Compound; Case; Method; Remark; Highest harmonic frequency of the guest (host atoms fixed) [cm^-1]; Harmonic vibrational frequency of the guest's 2nd highest mode with the glass atoms frozen [cm^-1]; 3rd highest guest harmonic frequency in the frozen-host approximation [cm^-1]; 4th highest harmonic vibrational wavenumber of the guest in the rigid glass [cm^-1]; 5th highest harmonic vibrational wavenumber of the guest in the rigid glass [cm^-1]
SiO₂ (amorphous); one HF molecule, guest at the saddle point in one glass model's migration bottleneck, inside a ring with 10 Si and 10 O members, centred 2.34 Å from the nearest atom before gas insertion, tightest contact H to O 1.68 Å; r2SCAN+rVV10; a learned potential made the glass; 3640; 770; 550; 230; 130